First-principles data

## Br⁻ + Hf channel in DEA to gaseous HfBr
PBE0-D3(BJ)//ωB97X-D3(BJ) results
remark: not checked against measurements; an atom's spin-orbit lowering may be too small
reaction threshold energy from thermochemistry at 0 K: 1.08 eV

## gas-phase dissociative electron attachment e⁻ + GaMe2I → GaMe2⁻ + I
B2GP-PLYP-D3(BJ)//ωB97X-D3(BJ) results
remark: not checked against measurements
reaction threshold energy from thermochemistry at 0 K: 2.54 eV

## gas-phase dissociative electron attachment e⁻ + SnEtCl3 → SnEtCl2⁻ + Cl
r2SCAN-D4//ωB97X-D3(BJ) results
remark: not checked against measurements
reaction threshold energy from thermochemistry at 0 K: 0.74 eV

## gas-phase dissociative electron attachment e⁻ + EtCHO → CH2CH2CHO⁻ + H, parent molecule: propanal
CCSD(T)//ωB97X-D3(BJ) results
remark: not checked against measurements
reaction threshold energy from thermochemistry at 0 K: 3.65 eV

## gas-phase Ru(CO)3⁺ production via e⁻ + Ru(CO)3(PH3) → Ru(CO)3⁺ + PH3 + 2e⁻
B2GP-PLYP-D3(BJ)//ωB97X-D3(BJ) results
remark: not checked against measurements
reaction threshold energy from thermochemistry at 0 K: 9.57 eV

## gas-phase dissociative ionization e⁻ + BH2(NEt2) → BH2 + NEt2⁺ (rearranged) + 2 e⁻
r2SCAN-D4//ωB97X-D3(BJ) results
remark: not checked against measurements
reaction threshold energy from thermochemistry at 0 K: 10.51 eV

## electron-attachment-induced SiCl3 loss from gas-phase Si3Cl8 giving Si(SiCl3)Cl2⁻, parent molecule: octachlorotrisilane
PBE0-D3(BJ)//ωB97X-D3(BJ) results
remark: not checked against measurements
reaction threshold energy from thermochemistry at 0 K: 0.10 eV

## gas-phase electron–TiF2Cl collision process yielding the TiF2⁺ fragment ion, a neutral Cl atom and 2 free electrons
B2GP-PLYP-D3(BJ)//ωB97X-D3(BJ) results
remark: not checked against measurements
reaction threshold energy from thermochemistry at 0 K: 12.65 eV

## gas-phase dissociative ionization e⁻ + TiCpH → TiCp⁺ + H + 2 e⁻
B2GP-PLYP-D3(BJ)//ωB97X-D3(BJ) results
remark: not checked against measurements
reaction threshold energy from thermochemistry at 0 K: 8.63 eV

## gas-phase dissociative electron attachment e⁻ + LiMe → Li⁻ + CH3
B2GP-PLYP-D3(BJ)//ωB97X-D3(BJ) results
remark: not checked against measurements
reaction threshold energy from thermochemistry at 0 K: 1.49 eV

## gas-phase dissociative ionization e⁻ + MoO2(NMe2)2 → MoO(NMe2)2⁺ + O + 2 e⁻
ωB97M-V//ωB97X-D3(BJ) results
remark: not checked against measurements
reaction threshold energy from thermochemistry at 0 K: 12.82 eV

## the gas-phase dissociative electron attachment e⁻ + CI3 → CI2⁻ + I
PBE0-D3(BJ)//ωB97X-D3(BJ) results
remark: not checked against measurements
reaction threshold energy from thermochemistry at 0 K: -0.22 eV

## gas-phase Y(NH2)2⁺ production via e⁻ + Y(NH2)3 → Y(NH2)2⁺ + NH2 + 2e⁻
CCSD(T)//ωB97X-D3(BJ) results
remark: not checked against measurements
reaction threshold energy from thermochemistry at 0 K: 9.73 eV

## gas-phase ion-pair formation e⁻ + InHMeCl → InHCl⁺ + CH3⁻ + e⁻
r2SCAN-D4//ωB97X-D3(BJ) results
remark: not checked against measurements
reaction threshold energy from thermochemistry at 0 K: 10.05 eV

## gas-phase dissociative electron attachment e⁻ + InMe(O2CH) → In(O2CH) + CH3⁻
B2GP-PLYP-D3(BJ)//ωB97X-D3(BJ) results
remark: not checked against measurements
reaction threshold energy from thermochemistry at 0 K: 0.66 eV

## gas-phase dissociative ionization e⁻ + RhCp(chd) → RhCp + chd⁺ + 2 e⁻, chd: 1,3-cyclohexadiene
r2SCAN-D4//ωB97X-D3(BJ) results
remark: not checked against measurements
reaction threshold energy from thermochemistry at 0 K: 11.31 eV

## the gas-phase dissociative ionization e⁻ + MnOF → MnF⁺ + O + 2 e⁻
CCSD(T)//ωB97X-D3(BJ) results
remark: not checked against measurements
reaction threshold energy from thermochemistry at 0 K: 12.02 eV

## gas-phase dissociative electron attachment e⁻ + ScCl2(NEtMe) → ScCl(NEtMe) + Cl⁻
B2GP-PLYP-D3(BJ)//ωB97X-D3(BJ) results
remark: not checked against measurements
reaction threshold energy from thermochemistry at 0 K: 1.90 eV

## gas-phase electron–SiCl(OH)2 collision process yielding the Si(OH)2⁺ fragment ion, a neutral Cl atom and 2 free electrons
CCSD(T)//ωB97X-D3(BJ) results
remark: not checked against measurements
reaction threshold energy from thermochemistry at 0 K: 11.80 eV

## gas-phase dissociative ionization e⁻ + tBuSH → tBu⁺ + SH + 2 e⁻, parent molecule: tert-butanethiol
PBE0-D3(BJ)//ωB97X-D3(BJ) results
remark: not checked against measurements
reaction threshold energy from thermochemistry at 0 K: 9.64 eV

## electron-impact dissociative attachment of BO(OH) gas forming B(OH) and O⁻
r2SCAN-D4//ωB97X-D3(BJ) results
remark: not checked against measurements
reaction threshold energy from thermochemistry at 0 K: 6.37 eV

## electron-impact dissociative attachment of PdOF gas forming PdF and O⁻
ωB97M-V//ωB97X-D3(BJ) results
remark: not checked against measurements; unsure, as CCSD(T) disagrees
reaction threshold energy from thermochemistry at 0 K: 1.04 eV

## the gas-phase dissociative electron attachment e⁻ + YCl2(NEtMe) → YCl(NEtMe) + Cl⁻
PBE0-D3(BJ)//ωB97X-D3(BJ) results
remark: not checked against measurements
reaction threshold energy from thermochemistry at 0 K: 1.78 eV

## gas-phase ion-pair formation e⁻ + PH2Et → PHEt⁺ (rearranged) + H⁻ + e⁻
CCSD(T)//ωB97X-D3(BJ) results
remark: not checked against measurements
reaction threshold energy from thermochemistry at 0 K: 10.70 eV